Computed values

compound  case  functional  d(Ir–Cl) of the new bond in the first product [Å]  Mayer bond order between the newly bonded Ir and Cl atoms in the first product  first product's Hirshfeld charge on iridium [e]  H-O bond length in the second product (bond formed by the reaction) [Å]  Mayer bond order of the new H-O bond in the second product
gas-phase protolysis Ir(acac)3 + HCl → Ir(acac)2Cl + Hacac  Hacac: acetylacetone (enol), acac: acetylacetonate  ωB97X-D3(BJ)  2.24  1.01  0.38  1.01  0.86